First-principles data

formula; system; theory; remark; result
amorphous InGaZnO4 with a low mass density of 5.24 g cm⁻³; "O atom (bonded to 1 In, 1 Ga and 1 Zn; 3.58 Å from the defect) at an O vacancy (charge 0; the missing O was bonded to 1 Ga and 2 Zn; nearest metals Ga at 1.4 Å, Zn at 1.6 Å, Zn at 2.4 Å, Zn at 3.2 Å and In at 3.5 Å)"; r2SCAN; "not checked against measurements; a learned potential made the glass; with the core hole its sign may differ"; "initial-state oxygen 1s core-electron binding energy minus its mean value in the film without defects 0.30 eV; initial-state O 1s core-level shift (CLS) from the same atom's binding energy in the pristine structure -0.07 eV"
surface-bound Ta(C2H5)I4 on aluminum-terminated Al3Ta(110); -; rev-vdW-DF2; -; "net adsorbate charge (Bader partitioning of the electron density) -2.02 e; work function change upon adsorption at one adsorbate per 1.4 nm² 1.02 eV; maximum harmonic vibrational wavenumber of the adsorbate 2999 1/cm"
AlH2(CH3)* dissociation to AlH(CH3)* + H* on the IrAl(110) surface exposing both Al and Ir; -; rev-vdW-DF2; "this method missed its lab check; a bond is so stretched that an adsorbate may be little more than its pieces"; transition-state energy relative to the adsorbed reactant 0.12 eV
amorphous HfO2 with 6.7 OH per nm²; reaction Hf(NO3)4 → Hf(NO3)3* + NO3*, 1.19 nm² cell, gas at 10 Pa; transition-state theory on rev-vdW-DF2//r²SCAN+rVV10; "this method missed its lab check on sticking probabilities; a higher saddle may lie on the way; a lower, reacted state exists; one patch of a glass that a learned potential made"; "activation energy for reaction out of the adsorbed state from the Arrhenius equation at 250 °C 0.29 eV; lg(k/s⁻¹) for the reaction starting from the adsorbed state, 250 °C 10.9; lg(k_rev/s⁻¹), T = 250 °C 8.0; log10 of the one-way (forward) rate per site in s⁻¹ at 250 °C, with no reverse reaction 4.0"